At the BLYP level, substitutional magnesium on the silicon site (site 4 of 4) in rhombohedral GeSi4 (R-3m, no. 166) (dopant: Mg, 4.17%) (remark: doubtful: a missing or small moment may come from starting with too little spin, or none) shows a net spin moment of the cell of 0.000 μB and a largest spin moment on one atom of 0.000 μB.
At the PBE+D3 level, substitutional antimony on the selenium site (site 1 of 3) in triclinic Sn4S5Se3 (P1, no. 1) (1/6 substitution) (remark: doubtful) shows a net spin moment of the cell of 0.222 μB and a largest spin moment on one atom of 0.090 μB.
According to vdW-DF, a neutral Ti vacancy in TiGeO4 (Cmmm) (24-atom cell) (remark: doubtful: the moment doesn't fit the electron count, so bands are partly filled on this k-mesh) has a net spin moment of the cell of 3.527 μB and a largest spin moment on one atom of 0.647 μB.
At the DFT (PBE) level, a neutral germanium vacancy (next to 1 Ge and 3 Si) in monoclinic Ge2Si (Cm, no. 8) (supercell of 30 atoms) (remark: doubtful) shows a net spin moment of the cell of 0.366 μB and a largest spin moment on one atom of 0.060 μB.